DFT results

We ran DFT (PBE) on NiMnO2 (I4_1/amd, tetragonal) and found that its mean density of states in a window of roughly ±0.2 eV centred on E_F is 0.609 states/eV per atom, its spin polarization near the Fermi level is -0.31 % and its maximum spin magnetic moment on a single atom is 4.107 Bohr magnetons.
We ran r2SCAN meta-GGA on SnGaAg2Cu4 (Amm2, orthorhombic) (biaxially strained by -1% in the (010) plane) and found that its mean density of states in a window of roughly ±0.2 eV centred on E_F is 0.253 states/eV per atom, its energy relative to the unstrained structure is 0.748 meV/atom and its mean in-plane stress σ_∥ (positive = tensile) is -0.625 GPa.
We ran revPBE on MnTlCs2Cl6 (Fm-3m, cubic) and found that its mean density of states in a window of roughly ±0.2 eV centred on E_F is 0.221 states/eV per atom, its spin polarization near the Fermi level is 100 % and its maximum spin magnetic moment on a single atom is 3.681 Bohr magnetons.
When CsCl-type LaMg is calculated with DFT (PBE), the mean density of states in a window of roughly ±0.2 eV centred on E_F is 1.075 states/eV per atom and the average Fermi velocity is 3.460 10⁵ m/s.
When AlInNSb (R3m, rhombohedral) (-1.5% [1-100] uniaxial strain) is calculated with DFT (PBE), the mean density of states in a window of roughly ±0.2 eV centred on E_F is 0.242 states/eV per atom and the uniaxial normal stress (compression negative) is -0.496 GPa.
When Ni2YB2C (I4/mmm, tetragonal) is calculated with LAK, the mean density of states in a window of roughly ±0.2 eV centred on E_F is 0.458 states/eV per atom.
We ran RPBE on K2AgGaH6 (Fm-3m) and found that its mean density of states in a window of roughly ±0.2 eV centred on E_F is 0.100 states/eV per atom.
When HfTiGe2 (Amm2) (+3% biaxial strain in the (001) plane, other dimensions held) is calculated with DFT (PBEsol), the mean density of states in a window of roughly ±0.2 eV centred on E_F is 0.507 states/eV per atom, the energy relative to the unstrained structure is 29.33 meV/atom and the mean in-plane stress σ_∥ (positive = tensile) is 8.889 GPa.
We ran r2SCAN meta-GGA on a sheet of In2SSeTe and found that its mean density of states in a window of roughly ±0.2 eV centred on E_F is 0.171 states/eV per atom.
We ran DFT (PBEsol) on Ti2HfMoSi4 (Pmm2) (at 6 GPa) (remark: doubtful) and found that its mean density of states in a window of roughly ±0.2 eV centred on E_F is 0.599 states/eV per atom.
When InVTe4 (P-6m2) is calculated with PBE+D3(BJ), the mean density of states in a window of roughly ±0.2 eV centred on E_F is 0.733 states/eV per atom, the spin polarization near the Fermi level is 11.84 % and the maximum spin magnetic moment on a single atom is 1.386 Bohr magnetons.
We ran DFT (PBE) on Re3As2S3 (P-62m, hexagonal) (using the Re3P2S3 cell parameters) and found that its mean density of states in a window of roughly ±0.2 eV centred on E_F is 0.637 states/eV per atom.
We ran DFT (PBEsol) on MoHfN2 (P-6m2, hexagonal) (pressure: 5 GPa) and found that its mean density of states in a window of roughly ±0.2 eV centred on E_F is 0.288 states/eV per atom and its average Fermi velocity is 2.492 10⁵ m/s.
When Zr5C2N3 (R-3m, rhombohedral) (biaxially strained by -2.4% in the (0001) plane) is calculated with DFT (PBE), the mean density of states in a window of roughly ±0.2 eV centred on E_F is 0.253 states/eV per atom.
We ran DFT (PBE) on MoTiN2 (P-6m2, hexagonal) (biaxially strained by -1% in the (0001) plane) and found that its mean density of states in a window of roughly ±0.2 eV centred on E_F is 0.323 states/eV per atom and its average Fermi velocity is 2.126 10⁵ m/s.
When Sn3CuO4 (P4mm) (-1.6% biaxial strain in the (100) plane) is calculated with PBE+D3(BJ), the mean density of states in a window of roughly ±0.2 eV centred on E_F is 0.216 states/eV per atom, the spin polarization near the Fermi level is -1.81 %, the maximum spin magnetic moment on a single atom is 0.450 Bohr magnetons, the energy relative to the unstrained structure is 3.512 meV/atom and the mean in-plane stress σ_∥ (positive = tensile) is -1.859 GPa.
When TaPbSe2 (P-6m2) (-1% uniaxial strain along [11-20]) is calculated with r2SCAN meta-GGA, the mean density of states in a window of roughly ±0.2 eV centred on E_F is 0.393 states/eV per atom, the average Fermi velocity is 5.511 10⁵ m/s, the energy relative to the unstrained structure is 0.711 meV/atom and the uniaxial normal stress (compression negative) is -1.118 GPa.
When InLi (R-3m, rhombohedral) is calculated with r2SCAN meta-GGA, the mean density of states in a window of roughly ±0.2 eV centred on E_F is 0.448 states/eV per atom and the energy difference ΔE with respect to the Fd-3m phase is 145.5 meV/atom.
We ran rev-vdW-DF2 on TiZrTe4 (P2/m) and found that its mean density of states in a window of roughly ±0.2 eV centred on E_F is 0.383 states/eV per atom.
When RhIr2 (P-3m1) (on the lattice of RhCo2) is calculated with r2SCAN meta-GGA, the mean density of states in a window of roughly ±0.2 eV centred on E_F is 0.773 states/eV per atom and the average Fermi velocity is 7.675 10⁵ m/s.
When HgAg (Pm-3m, cubic) is calculated with revPBE, the mean density of states in a window of roughly ±0.2 eV centred on E_F is 0.262 states/eV per atom and the average Fermi velocity is 14.49 10⁵ m/s.
We ran DFT-LDA on hcp Ag (P63/mmc) (-1.5% biaxial strain in the (0001) plane) and found that its mean density of states in a window of roughly ±0.2 eV centred on E_F is 0.289 states/eV per atom and its average Fermi velocity is 13.36 10⁵ m/s.
When Cu2Pt (Fm-3m, cubic) (using the PtAl2 cell parameters) is calculated with SCAN (remark: doubtful), the mean density of states in a window of roughly ±0.2 eV centred on E_F is 0.438 states/eV per atom.
We ran DFT (PBEsol) on AlBAs2 (P-3m1, trigonal) and found that its mean density of states in a window of roughly ±0.2 eV centred on E_F is 0.337 states/eV per atom.
When Co2OS (P-6m2, hexagonal) (pressure: 10 GPa) is calculated with WC (remark: doubtful), the mean density of states in a window of roughly ±0.2 eV centred on E_F is 0.543 states/eV per atom.
When Ta5CN4 (R-3m, rhombohedral) is calculated with revPBE, the mean density of states in a window of roughly ±0.2 eV centred on E_F is 0.373 states/eV per atom.
When PbGe (P3m1, trigonal) is calculated with SCAN, the mean density of states in a window of roughly ±0.2 eV centred on E_F is 0.274 states/eV per atom.
We ran PBEsol+D3(BJ) on Au3Cu (Pm-3m) (+1% biaxial strain in the (001) plane) (remark: doubtful) and found that its mean density of states in a window of roughly ±0.2 eV centred on E_F is 0.238 states/eV per atom.
When MnAuP (P-62m) is calculated with WC, the mean density of states in a window of roughly ±0.2 eV centred on E_F is 0.813 states/eV per atom, the spin polarization near the Fermi level is -29.70 % and the maximum spin magnetic moment on a single atom is 3.752 Bohr magnetons.
We ran DFT (PBE) on NiAgAsCl (R3m, rhombohedral) ((0001) biaxial strain, ε_∥ = +1.6%, ε_⊥ = 0) and found that its mean density of states in a window of roughly ±0.2 eV centred on E_F is 0.651 states/eV per atom, its average Fermi velocity is 3.096 10⁵ m/s, its energy relative to the unstrained structure is 3.007 meV/atom and its mean in-plane stress σ_∥ (positive = tensile) is 1.685 GPa.
We ran r2SCAN meta-GGA on VW2N3 (Amm2) (+6.75% shear strain between [010] and [100]) and found that its mean density of states in a window of roughly ±0.2 eV centred on E_F is 0.496 states/eV per atom, its energy relative to the unstrained structure is 24.13 meV/atom and its shear stress is 11.57 GPa.
When CuLiRbBr4 (I-4m2, tetragonal) is calculated with DFT-LDA, the mean density of states in a window of roughly ±0.2 eV centred on E_F is 0.412 states/eV per atom.